Computed values

We ran LDA on S_{N} (site 1 of 2) in β-silicon nitride (1 in 16) (remark: doubtful) and found that its net spin moment of the cell is 0.006 μB and its largest spin moment on one atom is 0.000 μB.